First-principles data

## ruthenium aluminide in Pm3̄m, V_Ru–Ar complex
PBEsol on rescaled r²SCAN geometries results
remark: not checked against measurements; the small cell strains the interstitial, raising its energy
log10 of the vacancy-to-host-atom ratio at which half of the argon is trapped at 100 °C: -79.3
log10 of the vacancy-to-host-atom ratio at which half of the argon is trapped at 400 °C: -43.9
log10 of the vacancy-to-host-atom ratio at which half of the argon is trapped at 800 °C: -27.5

## copper dialuminide in I4/mcm, V_Cu–Ar complex
PBEsol on rescaled r²SCAN geometries results
remark: not checked against measurements; the small cell strains the interstitial, raising its energy
log10 of the vacancy-to-host-atom ratio at which half of the argon is trapped at 100 °C: -25.1
log10 of the vacancy-to-host-atom ratio at which half of the argon is trapped at 400 °C: -14.5
log10 of the vacancy-to-host-atom ratio at which half of the argon is trapped at 800 °C: -9.5

## TiN in Fm-3m, Ar trapped at a vacancy of N
r²SCAN results
remark: not checked against measurements; the small cell strains the interstitial, raising its energy
log10 of the vacancy-to-host-atom ratio at which half of the argon is trapped at 100 °C: -88.4
log10 of the vacancy-to-host-atom ratio at which half of the argon is trapped at 400 °C: -48.6
log10 of the vacancy-to-host-atom ratio at which half of the argon is trapped at 800 °C: -30.1

## rhodium in Fm3̄m, Ar bound to a monovacancy
RPBE on rescaled r²SCAN geometries results
remark: not checked against measurements; the small cell strains the interstitial, raising its energy
log10 of the vacancy-to-host-atom ratio at which half of the argon is trapped at 100 °C: -92.3
log10 of the vacancy-to-host-atom ratio at which half of the argon is trapped at 400 °C: -51.5
log10 of the vacancy-to-host-atom ratio at which half of the argon is trapped at 800 °C: -32.6